HfPtPd₂ intermetallic (I4/mmm), (100) face, 4.0-Å-thick slab
functional: PBEsol
N(E) within ~0.2 eV of E_F: 0.459 states/eV per atom

PtIn2 (Fm-3m)
functional: N12
N(E) within ~0.2 eV of E_F: 0.384 states/eV per atom
mean Fermi velocity ⟨v_F⟩: 11.28 10⁵ m/s

Mo₂C (molybdenum carbide) (P-31m)
functional: HSE06
N(E) within ~0.2 eV of E_F: 0.503 states/eV per atom

YTaN₂ (yttrium tantalum nitride) (R-3m)
functional: r²SCAN
N(E) within ~0.2 eV of E_F: 0.327 states/eV per atom
mean Fermi velocity ⟨v_F⟩: 6.312 10⁵ m/s

Y₈Ti intermetallic (I4/mmm), (101) face, 8.8-Å-thick slab
functional: HSE06
N(E) within ~0.2 eV of E_F: 1.184 states/eV per atom

Y₄N₃ (yttrium nitride) (R-3m), (11-20) face, 6.9-Å-thick slab
functional: r2SCAN+D3(BJ)-ATM
N(E) within ~0.2 eV of E_F: 0.746 states/eV per atom

BaMgAuZn intermetallic (R3m), (11-20) face, 4.7-Å-thick slab
functional: r²SCAN
N(E) within ~0.2 eV of E_F: 0.623 states/eV per atom

CaScZnGa intermetallic, (110)-oriented film, about 7 Å thick, with lanthanum in place of the outermost calcium
functional: r²SCAN
N(E) within ~0.2 eV of E_F: 0.837 states/eV per atom

Ti₂TaMo₆ intermetallic (C2/m), (010) face, 6.6-Å-thick slab
functional: r2SCAN+SOC
N(E) within ~0.2 eV of E_F: 1.083 states/eV per atom

HfTiSi (hafnium titanium silicide) (Pnma), (010) face, 7.3-Å-thick slab
functional: r2SCAN+SOC
N(E) within ~0.2 eV of E_F: 0.985 states/eV per atom

CoPt2Ni (R-3m), (11-20) surface, 12.0 Å film
functional: PBEsol
N(E) within ~0.2 eV of E_F: 1.221 states/eV per atom
spin polarisation in the vicinity of the Fermi level: -60.90 %
maximum spin magnetic moment on a single atom: 2.093 μB

IrNi₅Zn₆ intermetallic (Cmmm), (010) face, 6.1-Å-thick slab
functional: HSE06
N(E) within ~0.2 eV of E_F: 0.353 states/eV per atom

Nb₂Rh₃Zn intermetallic (P4/mmm)
functional: HISS
N(E) within ~0.2 eV of E_F: 0.624 states/eV per atom

NiAgCu₂Al₆ intermetallic (P3m1), (11-20) face, 6.2-Å-thick slab
functional: LDA
remark: doubtful
N(E) within ~0.2 eV of E_F: 0.362 states/eV per atom

Y₅PdIn₄ intermetallic (P4/mmm), (101) face, 6.9-Å-thick slab
functional: r²SCAN
N(E) within ~0.2 eV of E_F: 0.769 states/eV per atom

Hf₂Ta₃VC₆ (hafnium tantalum vanadium carbide) (C2/m), (100) face, 4.7-Å-thick slab
functional: HSE06
N(E) within ~0.2 eV of E_F: 0.356 states/eV per atom

C₂NY₆ (C2/m), (010) face, 3.5-Å-thick slab
functional: sX-LDA
N(E) within ~0.2 eV of E_F: 0.794 states/eV per atom

SrAl intermetallic (P6₃/mmc), (10-10) face, 3.9-Å-thick slab
functional: PBEsol
remark: doubtful
N(E) within ~0.2 eV of E_F: 1.086 states/eV per atom

MgSc₂O (magnesium scandium oxide) (R3m), (11-20) face, 9.6-Å-thick slab
functional: r²SCAN
N(E) within ~0.2 eV of E_F: 0.886 states/eV per atom

beta-Po, (10-10) face, 9.6-Å-thick slab
functional: PBEsol
N(E) within ~0.2 eV of E_F: 0.827 states/eV per atom

Hf₂TiRh₃ intermetallic (P4/mmm), (110) face, 8.7-Å-thick slab
functional: optB88-vdW
N(E) within ~0.2 eV of E_F: 0.761 states/eV per atom

Co4Ni (Immm), (001) surface, 18.3 Å film
functional: PBEsol
N(E) within ~0.2 eV of E_F: 1.167 states/eV per atom
spin polarisation in the vicinity of the Fermi level: -74.24 %
maximum spin magnetic moment on a single atom: 1.800 μB

AuSnBi2 (Pmmn), (100) surface, 7.8 Å film
functional: r2SCAN+SOC
remark: doubtful
N(E) within ~0.2 eV of E_F: 0.569 states/eV per atom

V5MoMn4 (P4/mmm), (101) surface, 11.3 Å film
functional: r²SCAN
N(E) within ~0.2 eV of E_F: 0.704 states/eV per atom